First-principles data

(101) surface of α-cristobalite SiO2 with NH2 at a coverage of 4.9 nm⁻², O atom (in O2; bonded to O, and to Si of the surface) of reacted O3 (split into H2NO (with NH2 from the slab, with no bond to the surface) and O2 (on Si)), adsorbed at an areal density of 0.61/nm²
functional: r2SCAN ΔSCF on r2SCAN+rVV10 geometries
remark: its lab check passed, but had no case like this; one of several forms of this termination; the surface is metastable, as it has a lower form; other products may be lower
E_B(O 1s) (adsorbate-free surface E_vac = 0, calibrated to one experimental line): 537.15 eV
ΔBE(O 1s) vs. the substrate peak: 0.80 eV
initial-state contribution to the O 1s core-level shift relative to the substrate peak: 1.41 eV
relaxation contribution to the O 1s chemical shift with respect to the substrate peak: -0.61 eV

amorphous HfO2 surface with OH at an areal density of 6.7 nm⁻², S atom (in a molecule with no bond to the surface; bonded to 2 C) of intact adsorbed thiophene, adsorbed at an areal density of 0.84/nm²
functional: r2SCAN ΔSCF on r2SCAN+rVV10 geometries
remark: its lab check passed, but had no case like this; one small patch, and a learned potential made the glass
E_B(S 2p3/2) (adsorbate-free surface E_vac = 0, calibrated to one experimental line): 168.88 eV

Ni2Al3 (P-3m1), iron diffusion by exchange with a vacancy, on the Ni sublattice, in a pair with one Ni vacancy
functional: RPBE on r2SCAN geometries
remark: the same calculation in r2SCAN missed its lab check; the whole cell distorts, so it may depend on the cell's size
Q at fixed vacancy concentration: 2.33 eV

bare β-Si3N4(10-10), recoil ejection of N from the surface, N knocked outward at 0° to the surface normal, starting 0.02 Å below the highest atom, 3 N-Si bonds to the substrate, 1.32 nm² supercell at 0 K
functional: HSE06 on r2SCAN geometries
remark: not checked against measurements
neutral N removal energy at frozen geometry: 9.91 eV

Si (Fd-3m), Pt on Si's site at the perfect screw dislocation, Burgers vector 1/2⟨110⟩, line along ⟨110⟩, core structure: glide set, reconstructed with a double period, one defect per 15.4 Å of line
functional: r²SCAN
remark: not checked against measurements
charge transition level ε(+1/0) in the bulk, relative to the VBM: 0.25 eV
charge transition level ε(0/-1) in the bulk, relative to the VBM: 0.66 eV

bare InP(110), Cl atom (bonded to Mo; Cl-Mo 2.28 Å) of intact adsorbed MoO2Cl2, coverage 0.68 per nm²
functional: r2SCAN ΔSCF on r2SCAN+rVV10 geometries
remark: not checked against measurements
ΔBE_initial(Cl 2p3/2) vs. Cl bonded to Mo in MoO2Cl2(g): -0.99 eV

H3PO4-assisted hydrolysis of the Si–N bond in the SiCN cluster model SiF3-N(CH3)2 in aqueous solution, 3 additional explicit H₂O, etchant at 1 mol L⁻¹, associative reaction path
functional: r2SCAN-D4/SMD//B3LYP-D4
remark: this method missed its lab check
G(INT3, adduct) − G(separated reactants) at 25 °C: -58.6 kJ mol⁻¹
ΔG_PC relative to isolated reactants (T = 25 °C): -102.2 kJ mol⁻¹

α-alumina (R-3c), La_Al–Hf_Al center, charge +1, atom: O with 3 Al at 1.85 to 2.03 Å and 1 Hf at 2.01 Å, 2.0 Å from the defect
functional: r2SCAN ΔSCF
remark: such values missed their lab check
O 1s core-level binding energy shift from the defect-free crystal: 0.46 eV
O 1s BE shift due to initial-state effects, relative to the perfect lattice: 0.68 eV
screening contribution to the O 1s binding-energy shift with respect to the pristine crystal: -0.22 eV